ReO₂I₂ [No. 139] was studied in PBE, where its calculated electronic band gap equals 0.0 eV.